Calculated properties

Compound, Space group, Case, Method, Remark, Electronic density of states near the Fermi level (within about 0.2 eV) [states/eV per atom]
Au2AgSn, "Cmcm, orthorhombic", "(110) surface plane, 10.2 Å film", r²SCAN, doubtful, 0.273
SrFe2As2, "I4/mmm, tetragonal", "(101) surface plane, 11.3 Å film", LDA, doubtful, 1.133